Relaxed structures from a DFT study of these cases:
- H2O adsorbed on a full inhibitor layer of HCOOH (bound by HCOOH → CHO2* + ½ H2; 7.4 per nm²) on bare W(110)
- the reaction CHO2* + H2O → HCOOH + OH* at a full inhibitor layer of HCOOH (bound by HCOOH → CHO2* + ½ H2; 7.4 per nm²) on bare W(110)

They can include metastable forms and reference structures, such as a clean host or a free molecule. Learned potentials proposed many of the starting structures, and made any amorphous part.

A slab (C11H13O23W84), relaxed in r2SCAN+rVV10 with the first 42 atoms held:
131
Lattice="12.9382 0 0 -5.9863 11.47 0 0 0 27.5" pbc="T T F"
W 3.862 0.273 6
W 11.586 0.819 6
W 6.373 1.365 6
W 1.159 1.912 6
W 8.883 2.458 6
W 3.669 3.004 6
W -1.545 3.55 6
W 6.179 4.096 6
W 0.965 4.643 6
W 8.69 5.189 6
W 3.476 5.735 6
W -1.738 6.281 6
W 5.986 6.827 6
W 0.772 7.374 6
W 8.497 7.92 6
W 3.283 8.466 6
W -1.931 9.012 6
W 5.793 9.558 6
W 0.579 10.104 6
W -4.635 10.651 6
W 3.09 11.197 6
W 0 0 8.235
W 7.724 0.546 8.235
W 2.51 1.092 8.235
W 10.235 1.639 8.235
W 5.021 2.185 8.235
W -0.193 2.731 8.235
W 7.531 3.277 8.235
W 2.317 3.823 8.235
W 10.042 4.37 8.235
W 4.828 4.916 8.235
W -0.386 5.462 8.235
W 7.338 6.008 8.235
W 2.124 6.554 8.235
W -3.09 7.101 8.235
W 4.635 7.647 8.235
W -0.579 8.193 8.235
W 7.145 8.739 8.235
W 1.931 9.285 8.235
W -3.283 9.832 8.235
W 4.441 10.378 8.235
W -0.772 10.924 8.235
W 3.862 0.266 10.462
W 11.592 0.822 10.464
W 6.362 1.356 10.467
W 1.162 1.906 10.468
W 8.885 2.458 10.458
W 3.662 3.002 10.463
W -1.541 3.548 10.465
W 6.18 4.096 10.468
W 0.962 4.645 10.465
W 8.696 5.19 10.459
W 3.474 5.734 10.46
W -1.74 6.286 10.464
W 5.993 6.828 10.458
W 0.769 7.371 10.464
W 8.494 7.929 10.466
W 3.291 8.463 10.461
W -1.928 9.018 10.462
W 5.787 9.564 10.464
W 0.579 10.098 10.47
W -4.631 10.654 10.47
W 3.082 11.197 10.462
W 12.91 0.041 12.678
W 7.745 0.522 12.661
W 2.486 1.09 12.69
W 10.206 1.681 12.663
W 5.031 2.162 12.651
W -0.232 2.74 12.681
W 7.516 3.292 12.655
W 2.359 3.81 12.671
W 9.999 4.384 12.668
W 4.845 4.911 12.654
W -0.346 5.456 12.675
W 7.319 6.025 12.659
W 2.158 6.511 12.667
W -3.072 7.096 12.666
W 4.632 7.675 12.669
W -0.563 8.159 12.679
W 7.146 8.725 12.669
W 1.936 9.287 12.665
W -3.287 9.85 12.685
W 4.436 10.366 12.667
W -0.79 10.924 12.747
O 8.003 0.607 14.727
O 9.977 1.647 14.73
O 5.25 2.252 14.734
O 7.287 3.164 14.735
O 2.426 3.591 14.748
O 9.934 4.617 14.744
O 5.066 5.039 14.736
O -0.312 5.219 14.749
O 7.105 5.949 14.738
O 2.405 6.574 14.739
O -3.126 6.846 14.74
O 4.38 7.621 14.745
O -0.319 8.212 14.737
O 7.379 8.791 14.746
O 1.697 9.172 14.727
O 4.651 10.464 14.746
O -0.65 10.913 14.712
O 2.497 1.359 14.758
O -0.269 2.986 14.751
O -3.51 9.683 14.751
O 6.665 11.433 14.755
C 8.98 1.145 15.318
C 2.486 2.478 15.337
C 6.283 2.667 15.32
C -0.292 4.103 15.334
C 6.076 5.525 15.32
C 9.843 5.732 15.326
C 3.386 7.106 15.326
C 0.686 8.692 15.322
C -4.524 9.212 15.331
C 5.653 10.955 15.335
C -1.043 11.206 15.922
H -2.116 11.418 16.006
H 8.966 1.155 16.41
H 2.53 2.482 16.431
H 6.311 2.587 16.411
H -0.296 4.104 16.428
H 6.053 5.577 16.414
H 9.794 5.732 16.419
H 3.37 7.131 16.42
H 0.701 8.691 16.414
H -4.506 9.171 16.424
H 2.736 10.103 16.385
H 5.635 10.966 16.429
O -0.296 11.223 16.886
H 1.592 10.693 17.18
O 2.496 10.349 17.287

A slab (C11H13O23W84), relaxed in r2SCAN+rVV10 with the first 42 atoms held:
131
Lattice="12.9382 0 0 -5.9863 11.47 0 0 0 27.5" pbc="T T F"
W 3.862 0.273 6
W 11.586 0.819 6
W 6.373 1.365 6
W 1.159 1.912 6
W 8.883 2.458 6
W 3.669 3.004 6
W -1.545 3.55 6
W 6.179 4.096 6
W 0.965 4.643 6
W 8.69 5.189 6
W 3.476 5.735 6
W -1.738 6.281 6
W 5.986 6.827 6
W 0.772 7.374 6
W 8.497 7.92 6
W 3.283 8.466 6
W -1.931 9.012 6
W 5.793 9.558 6
W 0.579 10.104 6
W -4.635 10.651 6
W 3.09 11.197 6
W 0 0 8.235
W 7.724 0.546 8.235
W 2.51 1.092 8.235
W 10.235 1.639 8.235
W 5.021 2.185 8.235
W -0.193 2.731 8.235
W 7.531 3.277 8.235
W 2.317 3.823 8.235
W 10.042 4.37 8.235
W 4.828 4.916 8.235
W -0.386 5.462 8.235
W 7.338 6.008 8.235
W 2.124 6.554 8.235
W -3.09 7.101 8.235
W 4.635 7.647 8.235
W -0.579 8.193 8.235
W 7.145 8.739 8.235
W 1.931 9.285 8.235
W -3.283 9.832 8.235
W 4.441 10.378 8.235
W -0.772 10.924 8.235
W 3.862 0.266 10.46
W 11.587 0.817 10.462
W 6.362 1.357 10.464
W 1.162 1.906 10.468
W 8.886 2.455 10.46
W 3.662 3.004 10.459
W -1.544 3.549 10.461
W 6.182 4.097 10.467
W 0.962 4.647 10.46
W 8.697 5.19 10.46
W 3.473 5.735 10.456
W -1.74 6.286 10.467
W 5.995 6.829 10.458
W 0.767 7.372 10.463
W 8.495 7.931 10.468
W 3.292 8.468 10.466
W -1.928 9.018 10.464
W 5.789 9.564 10.461
W 0.579 10.098 10.469
W -4.636 10.651 10.475
W 3.087 11.196 10.469
W 5.037 2.168 12.647
W -0.227 2.744 12.645
W 4.847 4.907 12.65
W 12.91 0.029 12.677
W 7.735 0.525 12.654
W 2.502 1.099 12.678
W 10.213 1.664 12.677
W 7.522 3.293 12.655
W 2.362 3.816 12.664
W 10.003 4.376 12.668
W -0.345 5.451 12.675
W 7.323 6.033 12.657
W 2.151 6.509 12.66
W -3.073 7.096 12.673
W 4.634 7.667 12.656
W -0.565 8.158 12.684
W 7.134 8.742 12.683
W 1.917 9.282 12.66
W -3.288 9.845 12.683
W 4.437 10.37 12.709
W -0.793 10.928 12.753
O 7.973 0.601 14.716
O 2.557 1.387 14.746
O 9.982 1.578 14.748
O 5.261 2.257 14.725
O 7.299 3.164 14.737
O 2.451 3.616 14.746
O 9.941 4.607 14.748
O 5.076 5.026 14.733
O 7.106 5.959 14.738
O 2.388 6.55 14.735
O -3.129 6.837 14.744
O 4.377 7.571 14.742
O -0.329 8.228 14.748
O 7.352 8.871 14.747
O 1.692 9.18 14.732
O -3.51 9.69 14.748
O 4.336 10.298 14.691
O -0.692 10.928 14.703
O 0.023 0.203 14.835
O -0.247 2.939 14.754
O -0.305 5.17 14.758
H -0.076 1.138 15.09
C 8.966 1.092 15.317
C 2.56 2.504 15.329
C 6.293 2.665 15.317
C -0.272 4.062 15.344
C 6.082 5.52 15.318
C 9.844 5.723 15.329
C 3.386 7.044 15.318
C 0.671 8.73 15.326
C -4.545 9.273 15.335
H 6.382 11.145 15.487
C 4.526 10.115 15.939
C -1.095 11.216 15.925
H -2.184 11.312 16.008
H 8.943 1.096 16.412
H 2.656 2.505 16.42
H 6.318 2.57 16.407
H -0.265 4.057 16.438
H 6.06 5.568 16.412
H 9.791 5.723 16.422
H 3.394 7.017 16.413
H 0.659 8.776 16.418
H -4.547 9.269 16.428
H 3.703 9.614 16.467
O 5.525 10.502 16.554
O -0.339 11.337 16.864

A slab (C10H11O21W84), relaxed in r2SCAN+rVV10 with the first 42 atoms held:
126
Lattice="12.9382 0 0 -5.9863 11.47 0 0 0 27.5" pbc="T T F"
W 3.862 0.273 6
W 11.586 0.819 6
W 6.373 1.365 6
W 1.159 1.912 6
W 8.883 2.458 6
W 3.669 3.004 6
W -1.545 3.55 6
W 6.179 4.096 6
W 0.965 4.643 6
W 8.69 5.189 6
W 3.476 5.735 6
W -1.738 6.281 6
W 5.986 6.827 6
W 0.772 7.374 6
W 8.497 7.92 6
W 3.283 8.466 6
W -1.931 9.012 6
W 5.793 9.558 6
W 0.579 10.104 6
W -4.635 10.651 6
W 3.09 11.197 6
W 0 0 8.235
W 7.724 0.546 8.235
W 2.51 1.092 8.235
W 10.235 1.639 8.235
W 5.021 2.185 8.235
W -0.193 2.731 8.235
W 7.531 3.277 8.235
W 2.317 3.823 8.235
W 10.042 4.37 8.235
W 4.828 4.916 8.235
W -0.386 5.462 8.235
W 7.338 6.008 8.235
W 2.124 6.554 8.235
W -3.09 7.101 8.235
W 4.635 7.647 8.235
W -0.579 8.193 8.235
W 7.145 8.739 8.235
W 1.931 9.285 8.235
W -3.283 9.832 8.235
W 4.441 10.378 8.235
W -0.772 10.924 8.235
W 5.782 9.545 10.442
W 3.863 0.27 10.462
W 11.586 0.814 10.461
W 6.36 1.359 10.467
W 1.171 1.922 10.456
W 8.889 2.453 10.464
W 3.662 3.002 10.464
W -1.54 3.549 10.469
W 6.183 4.095 10.47
W 0.96 4.646 10.466
W 8.697 5.189 10.463
W 3.472 5.734 10.459
W -1.742 6.285 10.468
W 5.997 6.825 10.459
W 0.766 7.374 10.466
W 8.495 7.928 10.468
W 3.295 8.475 10.472
W -1.931 9.021 10.466
W 0.58 10.099 10.472
W -4.637 10.655 10.471
W 3.084 11.198 10.464
W 12.918 0.021 12.548
W 7.738 0.521 12.658
W 2.484 1.096 12.692
W 10.22 1.66 12.692
W 5.031 2.165 12.654
W -0.226 2.73 12.68
W 7.526 3.286 12.658
W 2.359 3.811 12.675
W 10.001 4.38 12.672
W 4.846 4.906 12.652
W -0.344 5.457 12.68
W 7.32 6.037 12.663
W 2.156 6.507 12.664
W -3.075 7.096 12.677
W 4.641 7.671 12.652
W -0.57 8.161 12.684
W 7.13 8.745 12.672
W 1.928 9.287 12.664
W -3.295 9.853 12.682
W 4.463 10.373 12.777
W -0.792 10.931 12.755
O 7.986 0.559 14.716
O 9.978 1.564 14.741
O 5.255 2.25 14.732
O 7.299 3.146 14.741
O 9.938 4.609 14.75
O 5.069 5.031 14.736
O 7.101 5.961 14.745
O 2.414 6.57 14.739
O -3.136 6.839 14.75
O -0.322 8.233 14.744
O 1.7 9.181 14.723
O 4.499 10.367 14.692
O -0.676 10.918 14.707
O 2.477 1.368 14.766
O -0.258 2.976 14.757
O 2.438 3.6 14.752
O -0.312 5.21 14.753
O 4.392 7.614 14.752
O 7.313 8.961 14.766
O -3.512 9.687 14.755
H 4.979 9.642 15.115
C 8.998 1.016 15.315
C 2.49 2.488 15.344
C 6.293 2.65 15.321
C -0.287 4.094 15.338
C 6.076 5.518 15.323
C 9.842 5.723 15.333
C 3.393 7.095 15.326
C 0.68 8.738 15.321
C -4.556 9.305 15.344
C -1.11 11.213 15.916
H -2.192 11.39 15.957
H 9.013 0.949 16.405
H 2.546 2.493 16.437
H 6.321 2.553 16.411
H -0.291 4.096 16.433
H 6.055 5.557 16.417
H 9.793 5.722 16.426
H 3.382 7.104 16.421
H 0.668 8.793 16.412
H -4.542 9.286 16.439
O -0.39 11.262 16.889

A slab (C10H11O21W84), relaxed in r2SCAN+rVV10 with the first 42 atoms held:
126
Lattice="12.9382 0 0 -5.9863 11.47 0 0 0 27.5" pbc="T T F"
W 3.862 0.273 6
W 11.586 0.819 6
W 6.373 1.366 6
W 1.159 1.912 6
W 8.883 2.458 6
W 3.669 3.004 6
W -1.545 3.55 6
W 6.18 4.096 6
W 0.966 4.643 6
W 8.69 5.189 6
W 3.476 5.735 6
W -1.738 6.281 6
W 5.986 6.827 6
W 0.772 7.374 6
W 8.497 7.92 6
W 3.283 8.466 6
W -1.931 9.012 6
W 5.793 9.558 6
W 0.579 10.104 6
W -4.635 10.651 6
W 3.09 11.197 6
W 0 0 8.235
W 7.724 0.546 8.235
W 2.51 1.092 8.235
W 10.235 1.639 8.235
W 5.021 2.185 8.235
W -0.193 2.731 8.235
W 7.531 3.277 8.235
W 2.317 3.823 8.235
W 10.042 4.37 8.235
W 4.828 4.916 8.235
W -0.386 5.462 8.235
W 7.338 6.008 8.235
W 2.124 6.554 8.235
W -3.09 7.1 8.235
W 4.635 7.647 8.235
W -0.579 8.193 8.235
W 7.145 8.739 8.235
W 1.931 9.285 8.235
W -3.283 9.832 8.235
W 4.442 10.378 8.235
W -0.772 10.924 8.235
W 3.86 0.267 10.464
W 11.597 0.83 10.47
W 6.361 1.355 10.466
W 1.168 1.916 10.459
W 8.886 2.458 10.459
W 3.662 3.001 10.467
W -1.538 3.551 10.465
W 6.18 4.093 10.468
W 0.961 4.648 10.468
W 8.696 5.188 10.462
W 3.474 5.733 10.462
W -1.74 6.288 10.464
W 5.988 6.819 10.454
W 0.768 7.377 10.473
W 8.494 7.927 10.467
W 3.286 8.454 10.455
W -1.928 9.023 10.464
W 5.78 9.554 10.47
W 0.58 10.099 10.473
W -4.636 10.662 10.48
W 3.081 11.192 10.466
W 12.898 0.059 12.638
W 7.166 8.684 12.645
W 4.43 10.349 12.621
W 7.743 0.518 12.656
W 2.458 1.08 12.695
W 10.198 1.703 12.665
W 5.034 2.163 12.651
W -0.237 2.722 12.687
W 7.514 3.281 12.659
W 2.359 3.815 12.668
W 10.003 4.381 12.671
W 4.842 4.911 12.66
W -0.339 5.461 12.678
W 7.316 6.019 12.661
W 2.16 6.513 12.675
W -3.062 7.103 12.664
W 4.633 7.675 12.676
W -0.571 8.156 12.689
W 1.958 9.299 12.677
W -3.284 9.853 12.685
W -0.794 10.932 12.752
O 5.687 10.885 14.248
O 7.991 0.546 14.726
O 9.985 1.548 14.733
O 5.243 2.253 14.733
O 7.292 3.137 14.742
O 2.433 3.606 14.749
O 9.939 4.617 14.747
O 5.062 5.046 14.742
O 7.109 5.941 14.745
O 2.424 6.584 14.749
O -3.129 6.847 14.744
O -0.309 8.242 14.744
O 1.709 9.195 14.733
H 5.995 10.105 14.74
O -0.665 10.916 14.708
O 2.47 1.373 14.768
O -0.267 2.98 14.761
O -0.306 5.214 14.753
O 4.387 7.661 14.767
O 7.374 8.84 14.762
O -3.49 9.673 14.764
C 8.995 1.031 15.314
C 2.483 2.496 15.342
C 6.282 2.65 15.324
C -0.289 4.1 15.339
C 6.078 5.518 15.326
C 9.843 5.732 15.328
C 3.394 7.127 15.338
C 0.685 8.751 15.327
C -4.508 9.232 15.346
C -1.109 11.223 15.91
H -2.181 11.451 15.934
H 9.004 0.997 16.408
H 2.537 2.503 16.435
H 6.309 2.557 16.414
H -0.292 4.103 16.434
H 6.058 5.56 16.421
H 9.79 5.732 16.421
H 3.376 7.142 16.433
H 0.668 8.806 16.417
H -4.494 9.192 16.439
O -0.403 11.232 16.896
